A free-standing 1.01 nm diameter [110] nanowire of CoSi2 (space group Fm-3m) (24 atoms per repeat, as Co8Si16, 300 K, current along the wire) was studied in RPBE on rescaled r²SCAN geometries (remark: not checked against measurements; the k-mesh may miscount a channel; run without spin, though it may be magnetic), where its conductance in the ballistic limit (Fermi energy shifted by -0.2 eV) equals 6.89 G₀, its conductance in the ballistic limit (Fermi energy shifted by -0.1 eV) equals 5.74 G₀, its conductance in the ballistic limit (Fermi energy shifted by +0.1 eV) equals 5.58 G₀ and its conductance in the ballistic limit (Fermi energy shifted by +0.2 eV) equals 5.26 G₀.
An unsupported nanowire of diameter 1.31 nm with its axis along [100], made of cubic Ag (space group Fm-3m) (32-atom repeat unit, axial transport at 300 K) was studied in PBEsol on rescaled r²SCAN geometries (remark: not checked against measurements), where its G_ball equals 13.7 G₀, its ballistic conductance per unit area equals 0.806 ×10¹⁵ S/m², its area-normalized ballistic conductance relative to bulk equals 0.926 and its conductivity relative to bulk at the same constant relaxation time equals 0.662.
Within r2SCAN meta-GGA, an unsupported nanowire of diameter 0.45 nm with its axis along [100], made of cubic Al (space group Fm-3m) (4-atom repeat unit, axial transport at 300 K) (remark: not checked against measurements; magnetic here, unlike the bulk, perhaps spuriously; another spin state competes) is found to have a conductance in the ballistic limit (Fermi energy shifted by -0.2 eV) of 3.85 G₀, a conductance in the ballistic limit (Fermi energy shifted by -0.1 eV) of 1.63 G₀, a conductance in the ballistic limit (Fermi energy shifted by +0.1 eV) of 1.86 G₀ and a conductance in the ballistic limit (Fermi energy shifted by +0.2 eV) of 3.90 G₀.
Within r2SCAN meta-GGA, a free-standing 1.06 nm diameter [100] nanowire of MoSi2 (space group I4/mmm) (21 atoms per repeat, as Mo7Si14, 300 K, current along the wire) (remark: not checked against measurements; magnetic here, unlike the bulk, perhaps spuriously; functionals differ widely on its moments; its moments gain little, and may vanish with more k-points) is found to have a G_ball of 4.23 G₀, a ballistic conductance per unit area of 0.374 ×10¹⁵ S/m², an area-normalized ballistic conductance relative to bulk of 3.45, a conductivity relative to bulk at the same constant relaxation time of 2.29 and a majority-spin fraction of the ballistic conductance of 52 %.
Within RPBE on rescaled r²SCAN geometries, an unsupported nanowire of diameter 0.44 nm with its axis along [100], made of cubic W (space group Im-3m) (3-atom repeat unit, axial transport at 300 K) (remark: not checked against measurements; another spin state competes) is found to have a G_ball of 3.42 G₀, a ballistic conductance per unit area of 1.73 ×10¹⁵ S/m², an area-normalized ballistic conductance relative to bulk of 1.92, a conductivity relative to bulk at the same constant relaxation time of 0.855 and a majority-spin fraction of the ballistic conductance of 44 %.
Within r²SCAN on rescaled PBEsol geometries, a free-standing 0.87 nm diameter [2-1-10] nanowire of Co (space group P63/mmc) (14 atoms per repeat, 300 K, current along the wire) (remark: not checked against measurements) is found to have a G_ball of 10.8 G₀, a ballistic conductance per unit area of 1.40 ×10¹⁵ S/m², an area-normalized ballistic conductance relative to bulk of 1.32, a conductivity relative to bulk at the same constant relaxation time of 1.32 and a majority-spin fraction of the ballistic conductance of 46 %.
An unsupported nanowire of diameter 0.78 nm with its axis along [100], made of tetragonal TaP (space group I41md) (10-atom Ta5P5 repeat unit, axial transport at 300 K) was studied in RPBE on rescaled r²SCAN geometries (remark: not checked against measurements; very sensitive to the Fermi level), where its conductance in the ballistic limit (Fermi energy shifted by -0.2 eV) equals 4.70 G₀, its conductance in the ballistic limit (Fermi energy shifted by -0.1 eV) equals 2.55 G₀, its conductance in the ballistic limit (Fermi energy shifted by +0.1 eV) equals 3.90 G₀ and its conductance in the ballistic limit (Fermi energy shifted by +0.2 eV) equals 3.99 G₀.
A free-standing 1.55 nm diameter [110] nanowire of Al3Sc (space group Pm-3m) (64 atoms per repeat, as Al48Sc16, 300 K, current along the wire) was studied in r2SCAN meta-GGA (remark: not checked against measurements), where its G_ball equals 7.19 G₀, its ballistic conductance per unit area equals 0.295 ×10¹⁵ S/m², its area-normalized ballistic conductance relative to bulk equals 0.516 and its conductivity relative to bulk at the same constant relaxation time equals 0.219.